Si₃C (space group C2/m); GFN1-xTB (tight binding); minimum optical phonon frequency ω_min at the Γ point (imaginary modes negative) 53.65 cm-1
ordered Sn₀.₃Si₀.₇ (space group R3m); DFT (PBEsol); minimum optical phonon frequency ω_min at the Γ point (imaginary modes negative) 41.18 cm-1
Ag₃TiF₇ (space group R3m), under uniaxial strain of +2% in the [112̄0] direction; DFT (PBEsol); minimum optical phonon frequency ω_min at the Γ point (imaginary modes negative) 37.56 cm-1; ε∞ (isotropic average) 3.961; zero-frequency electronic refractive index (directional average) 1.990
CaAl2S4 (space group R-3m), +3% shear strain between [1-100] and [0001]; PBEsol+D3(BJ); minimum optical phonon frequency ω_min at the Γ point (imaginary modes negative) 41.82 cm-1
ordered Mg₀.₂Hg₀.₈S₀.₂Te₀.₈ (space group I4̄m2), biaxial ε∥ = -1.5%, (001) plane; MACE-MPA-0 (machine-learned potential); minimum optical phonon frequency ω_min at the Γ point (imaginary modes negative) 20.86 cm-1
Mg₃Zn₃S₂Se₄ (space group Cm), under uniaxial strain of +1% in the [010] direction; MACE-MPA-0 (machine-learned potential); minimum optical phonon frequency ω_min at the Γ point (imaginary modes negative) 51.63 cm-1
CuAu-ordered copper aluminum selenide (space group P4̄m2); DFT-LDA; minimum optical phonon frequency ω_min at the Γ point (imaginary modes negative) 57.05 cm-1
CaCd₂Zn₂Te₅ (space group Imm2); PET-OMat-S (machine-learned potential); minimum optical phonon frequency ω_min at the Γ point (imaginary modes negative) 17.74 cm-1